Calculations on Pt8Ge3Si5 [Cm] with r²SCAN yield a DOS within ~0.4 eV of E<sub>F</sub> of 0.230 states/eV per atom.
With AM05, we obtain for NbZr<sub>6</sub>N<sub>7</sub> [R-3m] ((0001) biaxial strain, ε = -0.5%) a DOS within ~0.4 eV of E<sub>F</sub> of 0.325 states/eV per atom.